BaCo6As2 (P4/mmm), +0.8% biaxial strain in the (001) plane
functional: GGA-PBEsol
D(E) averaged from about 0.2 eV below to about 0.2 eV above E_F: 1.082 states/eV per atom
spin polarisation near the Fermi level: -27.87 %
maximum local spin moment: 1.743 μB
average in-plane normal stress (+ tensile, − compressive): 0.667 GPa

rhombohedral Pt2Ag3 (R-3m)
functional: EAM (force field)
elastic constant C44: 36.58 GPa
ν_H: 0.359
polycrystalline longitudinal elastic wave velocity v_l: 3.845 km/s
transverse wave speed c_T in a polycrystalline solid: 1.801 km/s
Debye temperature from elastic wave velocities: 241.4 K

rhombohedral Sb8S9 (R-3m)
functional: rev-vdW-DF2
calculated band gap: 0.00 eV

orthorhombic ordered Hf1.5Ti0.5Pt3 (Amm2), +1% biaxial strain in the (001) plane
functional: PET-OMat-S (machine-learned potential)
ΔE vs. the undeformed cell: 3.493 meV atom⁻¹
average in-plane normal stress (+ tensile, − compressive): 3.171 GPa

orthorhombic CsLuCdSe3 (Cmcm), on the lattice of CsLuCdTe3
functional: HSE06@PBE
calculated E_g^dir: 2.677 eV

Nb2S3Te, sheet, -1.6% uniaxial strain along a shortest lattice vector
functional: mBEEF
D(E) averaged from about 0.2 eV below to about 0.2 eV above E_F: 0.754 states/eV per atom
ΔE vs. the undeformed cell: 1.841 meV atom⁻¹
2D uniaxial stress σ (positive in tension): -0.568 N/m

chromium gallium carbide MAX phase (P6_3/mmc), -2% biaxial strain in the (0001) plane
functional: r²SCAN
ε_⊥ (normal to the (0001) plane): 1.539 %

triclinic vanadium pentoxide (P-1)
functional: DFT-LDA
remark: doubtful
electron effective mass m*: 3.19 mₑ